First-principles data

PET-OMAD-S (machine-learned potential) gives A15 PtNb$_{3}$ (-3% biaxial strain in the (111) plane) an energy relative to the unstrained structure of 25.30 meV/atom and an average of the two in-plane principal stresses (tension taken as positive) of -8.262 GPa.
PBEsol gives CrCo$_{2}$CuO$_{4}$ (C2/m) (+0.5% biaxial strain in the (001) plane) a longest center-to-vertex distance in the Cr coordination polyhedron of 1.886 Å and a strain along the (001) plane normal of -0.491 %.
LDA gives Si$_{5}$Ge$_{7}$ (P3) a V/N of 20.8 Å^3/atom.
AM05 predicts that CSiO$_{4}$ (F-43m) has a heat of formation of -1.65 eV/atom.
GW (G0W0@PBE) predicts that AlInPSb (Pmm2) (-2% biaxial strain in the (001) plane) has a computed electronic band gap of 0.64 eV.
PBE gives Cd$_{3}$Mn (P4/mmm) (+2.25% shear strain between [100] and [001]) a net magnetic moment μ of 0.00 μ_B/atom.
RPBE gives VP$_{2}$O$_{7}$ (P2$_{1}$/c) (-2.4% biaxial strain in the (001) plane) a largest single-site spin moment (m$_{max}$) of 1.008 Bohr magnetons.
MACE-MPA-0 (machine-learned potential) gives CoNi2Cu2 (R3m) a compression modulus of 169 GPa.